## CH2F2 adsorbed on bare Ge(100), with buckled dimers (p(2×2)), coverage 0.78 per nm², intact
ωB97M-V//r²SCAN+rVV10 results
remark: the same calculation in r2SCAN+rVV10 missed its lab check
E<sub>ad</sub> (negative values indicate attraction to the surface): -0.39 eV